Simulation summary

[PBE] Sn2SSe3, ultrathin sheet (remark: doubtful): CBM depth below vacuum = 5.13 eV
[r2SCAN] titanium vanadium silicide (Ti3VSi8) (C222, #21), Ta substituting for Ti (Ta_Ti) (site 2 of 2), 1 in 6 (remark: doubtful: it includes the strain energy of another functional's geometry): ΔE_sub = 0.25 eV
[PBE] yttrium scandium nitride (YSc2N3) (Cmcm, #63), C substituting for N (C_N) (next to 4 Sc and 2 Y), 4.17% C: a = 4.664 angstrom, unit-cell parameter b = 13.96 angstrom, c lattice constant = 4.684 angstrom, average distance from the dopant site to its 6 nearest neighbors = 2.360 angstrom, relative variation of the volume per atom = 0.435 %
[PBEsol] indium aluminum nitride (InAl5N6) (P3m1, #156), C substituting for N (C_N) (site 4 of 6), 5.56% C: a = 3.194 angstrom, c lattice constant = 15.42 angstrom, average distance from the dopant site to its 4 nearest neighbors = 1.972 angstrom, relative variation of the volume per atom = 0.958 %